Computed values

Crystal & Symmetry & System & Theory & Remark & Vacancy trapping energy of interstitial hydrogen neglecting zero-point energy (positive when trapping is favorable) [eV] & E$_b$(H–vacancy) for interstitial H (positive = bound, incl. r²SCAN ZPE) [eV] \\
\hline
NbSi$_2$ & P6$_2$22, No. 180 & H bound to the Si vacancy, H coordinated by 1 Si and 1 Nb & RPBE on rescaled r2SCAN geometries & not checked against measurements & 0.83 & 0.84 \\
CoSi & P2$_1$3, No. 198 & H bound to the Co vacancy, H coordinated by 2 Co and 1 Si & PBEsol on rescaled r2SCAN geometries & not checked against measurements & 0.24 & 0.26 \\